At the r2SCAN+D3(BJ)-ATM level, a neutral interstitial Cu atom (Cu_i) in monoclinic InGa5N5As [Cm] (36-atom simulation cell, with respect to the elemental phases) shows a formation energy of 2.69 eV. At the SOGGA level, trigonal Ca3PdGa3Ge2 [P31m] shows a density of states within about 0.4 eV of the Fermi level of 0.344 states/eV per atom. At the BLYP level, the (11-20) surface of BaTa2O6 [P-31m] (8.0 Å film) shows an electron affinity of 2.91 eV. At the DFT-LDA level, a Ti atom occupying an In lattice site (Ti_In) in hexagonal YInO3 [P63cm] (1/6 substitution) (remark: doubtful: it includes the strain energy of another functional's geometry) shows a substitution energy of -3.68 eV.